DFT results

ordered Mg0.5Hg0.5O [R-3m, No. 166], -1% uniaxial strain along [1-100]
functional: MACE-MPA-0 (machine-learned potential)
V/N: 14 Å³/atom

NaTe [C2/m, No. 12]
functional: LC-ωPBE
V/N: 30 Å³/atom

SrIrSn [P4/nmm, No. 129]
functional: r²SCAN+SOC
V/N: 26 Å³/atom

LiNbOsSn [F-43m, No. 216]
functional: rev-vdW-DF2
V/N: 16 Å³/atom